AsP$_5$, Vac$_{\mathrm{P}}^{0}$ defect (site 4 of 5) in a sheet, periodic cell with 30 atoms by LAK (remark: doubtful) => electron affinity 4.63 eV
AlNbO4 (P2/c), (001) surface, 9.7 Å film by DFT (r2SCAN) => electron affinity 3.92 eV
Fr$_5$HF$_4$ (I4/m, no. 87), (001) surface, 12.3 Å thick layer by DFT (PBEsol) => electron affinity 0.73 eV
ScNbO4 (C2/m), (110) surface, 3.7 Å film by hybrid DFT (HSE06) => electron affinity 2.42 eV
SnZnSe$_2$ (P6$_3$mc, no. 186), sheet, 2-layer-thick film by HSE06+D3(BJ) (remark: doubtful) => electron affinity 5.61 eV
LaAlO$_3$ (lanthanum aluminate) (C2/c, no. 15), (001) surface, 11.3 Å thick layer by PBEsol+D3 => electron affinity 1.34 eV
AcBr$_2$I (Cmcm, no. 63), (110) surface, 8.9 Å thick layer by TASK => electron affinity 1.57 eV
Tl$_2$ZrBr$_6$, (001) film, approximately 12 Å thick, indexed in the ordered unit cell, with Cl on the outermost Br sites by DFT (LDA) => electron affinity 4.16 eV